Calculated properties

Formula; Symmetry; Theory; Computed least direct gap [eV]; Computed band gap with spin-orbit coupling [eV]
Ac2MgCoO6; Fm-3m, cubic; HSE06; 2.84; 2.72
BaAu2GeSe2S2; C2; r2SCAN+rVV10; 0.96; 0.87
Ba2LaCr2TaO8; P4/mmm, tetragonal; HSE06; 1.08; 1.07
RbSrInTe3; Cmcm, orthorhombic; r2SCAN+rVV10; 1.14; 0.98